Simulation summary

Formula	Space group	Theory	ΔHf [eV atom⁻¹]
orthorhombic PtFe7	Pmmm, no. 47	r²SCAN	-0.10